DFT results

crystal & case & method & remark & bulk modulus K (VRH) [GPa] & isotropic aggregate shear modulus, (GV + GR)/2 [GPa] \\
\hline
polar Pca2₁ ZrO2 with cation-site Y and anion-site Cl fractions of 6.25% and 3.12% respectively & cell and ions relaxed to zero stress, single Zr30Y2O62Cl2 SQS cell & LDA & not checked against measurements & 205 & 101 \\
ZrO2:Ce (space group P42/nmc, 12.5 at.% Ce on a cation basis, dopants successively filling neighboring cation planes ⊥ the polar phase's a axis) & relaxed lattice, Zr28Ce4O64 simulation cell & r2SCAN+rVV10 & not checked against measurements & 188 & 74 \\
P42/nmc tetragonal Hf0.5Zr0.5O2 containing 6.25% germanium and 6.25% cerium on the metal sites & cell and ions relaxed to zero stress, single Hf14Zr14Ge2Ce2O64 SQS cell & r2SCAN+rVV10 & not checked against measurements & 225 & 59 \\
Si-substituted Pca2₁ Hf0.25Zr0.75O2, 3.12% of cation sites & cell and ions relaxed to zero stress, single Zr24Hf7SiO64 SQS cell & LDA & not checked against measurements & 218 & 104 \\